Formula & Symmetry & System & Method & Remark & Result \\
\hline
ordered Sn$_{0.125}$Si$_{0.875}$ & I-42m & - & PET-MAD-S 1.6 (machine-learned potential) & - & volume 21.7 Å³ per atom \\
chromatite (CaCrO$_{4}$) & - & - & revPBE & doubtful & hole mass (harmonic mean over directions) 5.334 m_e \\
manganese iron gallium germanide Mn$_{3}$Fe$_{3}$GaGe & P4mm & (001) plane strained biaxially by +0.75% & MACE-MPA-0 (machine-learned potential) & - & volume 12.5 Å³ per atom \\
TeMoO6 & P4mm & - & PBEsol & - & density 4.855 g/cm³; mean distance to the nearest neighbour 1.850 Å; lattice constant a 5.330 Å; lattice constant c 3.846 Å; mean distance from the Te site to its 5 nearest neighbours 1.903 Å \\
intermetallic CoMn & R-3m & +2.4% shear deformation between [11-20] and [0001] & revPBE & - & density of states within about 0.2 eV of the Fermi level 1.536 states/eV per atom; mean Fermi velocity 3.012 10⁵ m/s; spin polarisation near the Fermi level 5.81 %; largest spin moment on one atom 0.625 μB; energy relative to the unstrained cell 3.024 meV/atom; shear stress 3.110 GPa \\
intermetallic Li$_{2}$AuSn & F-43m & in the unit cell of Li$_{2}$AuGe & PBEsol & - & density of states within about 0.2 eV of the Fermi level 0.220 states/eV per atom; mean Fermi velocity 11.42 10⁵ m/s; shear modulus (Hill average) 34.85 GPa; Young's modulus (Hill average) 95.73 GPa; elastic constant C11 142.7 GPa; elastic constant C12 117.7 GPa \\
RuPtNi6 & Pmm2 & - & PET-OMat-S (machine-learned potential) & - & formation energy 0.04 eV per atom \\
ordered Zn$_{0.25}$Cd$_{0.75}$S & Cm & +1% strain applied along the [001] axis & PBE+D3(BJ) & - & volume 23.9 Å³ per atom \\